Calculated properties

palmierite-type O8Sr3V2, Lu substituting for Sr (10-fold site), 1 out of 6 | r2SCAN | calculated widest gap near the Fermi level 3.487 eV | calculated gap between filled and empty levels 0.000 eV [experiment: undoped O8Sr3V2 (rhombohedral, R-3m): optical gap 3.85 eV (fundamental absorption boundary, optical absorption)]
Ag3Cu2NiSn2 [P-4m2], Co substituting for Ni, 1 out of 4 | r2SCAN | lattice constant a 3.936 Å | lattice constant c 8.339 Å | mean distance from the doped site to its 12 nearest neighbours 2.780 Å | change in volume per atom -0.102 %